First-principles data

compound & symmetry & system & theory & ionization potential [eV] \\
\hline
rubidium diuranate (001) surface & P2₁/c & outermost layer a half layer of O, subsurface O and O, from the bulk band edges & HSE & 6.01 \\